{"formula": "Ti8C3Sb2N3", "sg": "P-3m1", "case": "121Sb Mössbauer spectrum", "xc": "r2SCAN", "isomer shift against InSb (Sb) [mm/s]": -0.16, "quadrupole coupling (Sb) [mm/s]": 10.67, "field gradient Vzz (Sb) [×10²¹ V/m²]": -24.3, "field gradient's asymmetry (Sb)": 0.00}